Simulation summary

When Pt12Ga3Sb (P4/mmm) is calculated with r2SCAN, the rigidity modulus is 73 GPa and the Young modulus is 198 GPa.
We ran r²SCAN+rVV10 on In2TeO5 (P-1) and found that its rigidity modulus is 41 GPa and its Young modulus is 108 GPa.